Computed values

HISS gives defect complex of an oxygen vacancy and an added nitrogen atom near the a-Al2O3/a-InGaZn4O7 heterointerface (at a depth of 2.2 Å in amorphous InGaZn4O7 from interface 1) (remark: one site in one model; a lower structure may be missing; the defect moves or rebonds away from this site; includes a wider rearrangement of the stack; not checked against measurements) a dissociation energy for release of a free N atom, E_F = E_VBM of a-InGaZn4O7 of 8.23 eV and an E_b(N) at E_F = midgap of a-InGaZn4O7 (vs. free N atom, E_b > 0 means bound) of 3.38 eV. RPBE ΔSCF on r²SCAN+rVV10 geometries gives a surface Ir atom (bonded to 9 Ir, and to Cl of the adsorbate; 0.1 Å above the adsorbate-free surface's top heavy atom; one of 2 alike) beside intact adsorbed InCl3 on bare Ir(111) (coverage 0.98 per nm²) (remark: its lab check passed, but had no case like this; at best metastable, as a reacted form is lower) an Ir 4f7/2 core-level binding energy relative to E_F (calibrated against one experimental peak) of 60.60 eV and an E_B(Ir 4f7/2) − E_B(substrate Ir 4f7/2) of -0.20 eV.